First-principles data

Formula & Space group & Theory & Theoretical direct band gap [eV] & Theoretical E$_{g}$ (with SOC) [eV] \\
\hline
NaSrBr$_{3}$ & Cmcm & HSE06 & 5.32 & 5.22 \\
BaPbO$_{3}$ & Imma & HSE06 & 0.50 & 0.48 \\